revTPSS gives the AgBr3(11-20) surface (#166) (12.5 Å slab) an ionization potential of 6.13 eV.
PBEsol+DMFT gives platinum incorporated on the iron sublattice in FeGe2 (#140) (on 1 of 8 sublattice sites) a largest lasting moment of a d shell in the paramagnet of 1.457 μB and a largest instantaneous moment of a d shell of 2.098 μB.
r2SCAN gives the Ga4LaTi2(100) surface (#139) (6.8 Å slab) a mean distance to the nearest neighbour of 2.712 Å, a distance between the film's outermost nuclei of 5.772 Å and a shortest distance between two atoms of 2.615 Å.
HSE06 gives the (100) surface of TiAgAl2 (I-4m2) (5.8 Å film) a calculated band gap of 0.00 eV.
HSE06 gives AgCsMgS2 (#67) a volume of 28.2 Å³ per atom.
r2SCAN gives neutral molybdenum on the nickel site in double perovskite Ba2MoNiO6 (#225) (40-site supercell) (remark: not the ground state) a net spin moment of the cell of 8 μB and a largest spin moment on one atom of 1.706 μB.
vdW-DF predicts that the (110) surface of Mn2FeAl3 (P4/mmm) (8.0 Å film) has a calculated band gap of 0.00 eV.
HSE06 predicts that the neutral germanium vacancy (next to 2 Ge, 1 Ir and 5 Pt) in Ge4IrPt3 (#6) (32-site supercell) has a density of states within about 0.4 eV of the Fermi level of 0.197 states/eV per atom.
r2SCAN gives the C4NbTa2Ti(100) surface (#119) (6.6 Å slab) a surface energy of 1.65 J/m².
PBEsol gives AlCaSiZn2 (#44) a volume of 17.9 Å³ per atom.
HSE06 predicts that monoclinic Mo2O8Zr (#15) has a median energy of the optical transitions of 8.223 eV.
PET-OMAD-S (machine-learned potential) gives the neutral boron vacancy in B4CaV (#191) (24-atom cell, chemical potentials of the pure elements) a defect formation energy of 2.73 eV.
r2SCAN gives the (110) surface of Hg2STe (I-42d) (4.4 Å film) a calculated band gap of 1.53 eV.
r2SCAN gives tantalum incorporated on the niobium sublattice in AlNbO5Sr (#15) (on 1 of 4 sublattice sites) a substitution energy of -0.83 eV.
r2SCAN predicts that oxygen incorporated on the selenium sublattice (site 1 of 2) in Pb7S2Se3Te2 (#2) (on 1 of 6 sublattice sites) has a substitution energy of -0.30 eV.
MACE-MPA-0 (machine-learned potential) gives S2Sc2Te (#71) a shear modulus (Hill average) of 30.25 GPa, a Young's modulus (Hill average) of 73.44 GPa, a Poisson's ratio (Hill average) of 0.214, a longitudinal speed of sound in a polycrystal of 4.751 km/s, a transverse speed of sound in a polycrystal of 2.866 km/s and an elastic Debye temperature of 321.0 K.